We ran optB88-vdW//rev-vdW-DF2 on H2/Ru(0001) with 1.9 acac nm⁻² preadsorbed (1.59 nm² cell, acac: acetylacetonate) (remark: the same calculation in rev-vdW-DF2 missed its lab check on clean surfaces; an adsorbed state may be short-lived) and found that its E_ads (negative if bound) is -0.41 eV.

When an ordered alloy with carbon at a site fraction x = 1/8 on the nitrogen sublattice of aluminum nitride AlN in P63mc (wurtzite structure, neutral Al8N7C cell of symmetry Cm, in shear on (10-10) along [-12-10], other stresses relaxed) is calculated with RPBE (remark: the magnetic moment jumps along the path; the cell distorts with no load, and only one orientation of that was followed), the Cauchy shear stress at 1.4% shear strain is 1.20 GPa, the Cauchy shear stress at 3.5% shear strain is 2.79 GPa, the Cauchy shear stress at 7% shear strain is 5.76 GPa, the Cauchy shear stress at 10.5% shear strain is 8.29 GPa, the Cauchy shear stress at 14% shear strain is 11.2 GPa and the Cauchy shear stress at 17.5% shear strain is 13.4 GPa.

We ran LAK on r2SCAN geometries on a Zn atom (bonded to 3 O; to 4 O without the defect; 1.85 Å from the defect) at an O vacancy (charge 0; the missing O was bonded to 4 Zn; nearest metals Zn at 1.5 Å, Zn at 1.8 Å, Zn at 2.0 Å, Zn at 2.4 Å and Zn at 3.2 Å) in a-In-Zn-O (cation ratio In:Zn = 1:5) (remark: such values missed their lab check; a learned potential made the glass) and found that its ⁶⁷Zn NQCC (C_Q) is 17.9 MHz.

When the etch step (*O)2Si(OH)2 + HI(g) → (*O)2SiI(OH) + H2O(g) (HI replacing OH) on hydroxylated α-quartz SiO2(0001) surface with a geminal silanol density of 9.7 OH/nm² (cell area 1.44 nm²) is calculated with ωB97M-V//r2SCAN+rVV10 with a CCSD(T) cluster correction (remark: r2SCAN+rVV10 missed its lab check on barriers; a higher saddle may lie on the way; the saddle covers only a later part of the step), the activation energy from the adsorbed state is 1.32 eV, the apparent activation barrier relative to the separated reactants is 1.08 eV and the effective barrier including desorption, defined as the largest rise from any state to a later state is 1.32 eV.

When the sublimation Al2(NHtBu)2Cl4(s) → Al2(NHtBu)2Cl4(g) (molecular crystal, SG P21/c, 2 f.u./primitive cell, hypothetical packing modeled on the Ga analog) is calculated with PBE0-D4//rev-vdW-DF2 (remark: the same calculation in rev-vdW-DF2 missed its lab check on differences between like compounds), the static-lattice sublimation energy is 106.6 kJ mol⁻¹, the enthalpy of sublimation at 298 K is 102.7 kJ mol⁻¹ and the D4 term of the sublimation energy excluding zero-point and thermal effects is 108.9 kJ mol⁻¹.

When a freestanding 3.1-nm-thick (111)-oriented thin film of Cu in Fm-3m (15 atomic planes, ordered array of 9 F adatoms per nm² on the upper surface) is calculated with RPBE on rescaled r2SCAN geometries (remark: this method missed its lab check on elements' work functions), the mean work function φ (upper and lower surfaces) is 5.52 eV.

We ran a collision-limit estimate on ωB97M(2)//PBE0-D3(BJ) on the gas-phase reaction Pb(OH)3 → Pb(OH)2 + OH (remark: not checked against measurements) and found that its upper-bound log10 k(p→∞) at 200 °C, with k in s⁻¹ is 7.0, its upper-bound log10 k(p→∞) at 300 °C, with k in s⁻¹ is 8.6 and its upper-bound log10 k(p→∞) at 400 °C, with k in s⁻¹ is 9.8.

When the reaction MoOF3* + H2 → MoHOF2* + HF on β-Si3N4(0001) with 6.0 OH and 6.0 NH per nm², carrying the product of O-H* + MoOF4 → O-MoOF3* + HF (1.50 nm² cell) is calculated with HSE06-D3(BJ)//r2SCAN+rVV10 (remark: not checked against measurements; the precursor's own reaction is doubtful; the slab has a lower form), the activation barrier from the adsorbed state is 1.61 eV, the ΔETS (vs. separated reactants) is 1.49 eV, the ΔE_rxn (separated reactants → adsorbed products) is 0.63 eV, the overall reaction energy, separated reactants to separated products is 1.20 eV, the reaction energy including product desorption, relative to the separated reactants, with the surface annealed is 1.14 eV and the byproduct desorption energy, E_des is 0.57 eV.

We ran LAK on r2SCAN geometries on an O atom (neighbours Zn at 1.99 Å (which has 4 O), Zn at 2.03 Å (4 O), Ga at 2.09 Å (5 O), In at 2.19 Å (6 O); 3.19 Å from the defect) at an O vacancy holding two H (charge 0; as two H on metals; the missing O was bonded to 1 In, 1 Ga and 2 Zn; nearest metals Ga at 1.9 Å, Zn at 2.1 Å, Zn at 3.1 Å, In at 3.3 Å and In at 3.4 Å) in a-InGaZnO4 (cooling rate 270 K/ps) (remark: such values missed their lab check; a learned potential made the glass; includes a lasting rearrangement of the glass) and found that its ¹⁷O quadrupolar coupling constant C_Q is -2.25 MHz and its η (EFG) is 0.65.

When one Pd atom adsorbed on Si(111) with each topmost Si atom capped by a single H (reactive adsorption included) is calculated with r2SCAN+rVV10 (remark: this method missed its lab check; it reacts with the surface, and a lower structure may well be missing), the −E_ads, relative to the free atom (positive for stable adsorption) is 3.53 eV.

We ran r2SCAN+rVV10 on the reaction Si-Si + NH3 → Si-NH2 + H-Si of one molecule with one Si-Si bond in amorphous H12Si108 (a-Si:H, 10 at.% H) (reaction at one typical bond 2.33 Å long, with 4 Si around the attacked silicon and 4 Si around the outgoing one, whose remaining bonds lie 98°, 99° and 102° from the reacting bond) (remark: a learned potential made the glass; other bonds change too; some cells of the glass have a lower form) and found that its ZPE correction to the TS energy (relative to the gas-phase molecule and the empty glass) is -0.08 eV and its ΔZPE of reaction (vs. free molecule + bare glass) is 0.00 eV.

When an O atom (bonded to 2 Ga and 1 Zn; 2.66 Å from the defect) at interstitial H (charge +1; as a hydroxyl; nearest metals Ga at 2.3 Å, Zn at 2.3 Å, Ga at 2.4 Å, Ga at 2.6 Å and Zn at 2.8 Å) in amorphous Ga-Zn oxide (Ga:Zn = 1:1) is calculated with LAK on r2SCAN geometries (remark: such values missed their lab check; a learned potential made the glass), the ¹⁷O quadrupolar coupling constant C_Q is 5.53 MHz.